DFT results

We ran DFT-r2SCAN on the (110) surface of MgIn8 in I4/mmm (ending in 3 In over MgIn2) and found that its work function is 4.1 eV. When the (100) face of K₃Ho(PO₄)₂ in P2₁/m (terminated by half a layer of K, with O beneath, from the bulk band edges) is calculated with DFT-HSE06 (remark: 4f levels left out), the electron affinity is -1.7 eV.